According to PBEsol on rescaled r2SCAN geometries, cleavage along a (10$\bar{1}$0) plane doped with Si at Ta sites in TaN (tantalum nitride) (P$\bar{6}$m2) (WC-type structure, 2.95 Si per nm² or 1 per 4 primitive cells of the plane, neutral cell, cut between atomic planes 1.70 Å apart, with N outermost on one side and Ta on the other) (remark: not checked against measurements; may be of another magnetic state; the clean faces are a reconstruction, which may need heat to form) has a segregation energy per Si atom from the bulk to the relaxed fracture surface (negative for an embrittler) of -0.84 eV, a relative change in relaxed work of separation with respect to the pure crystal of -9.5 % and an energy per unit cross-sectional area to cleave into two relaxed surfaces of 3.80 J/m^2.